underdense amorphous InGaZnO4 of density 4.75 g/cm³, Ga atom (bonded to 5 O at 1.84 to 2.08 Å), pristine structure from quench run 7 by HSE06 on r²SCAN geometries (remark: such values missed their lab check; a learned potential made the glass) => quadrupole coupling C_Q of ⁷¹Ga 15.1 MHz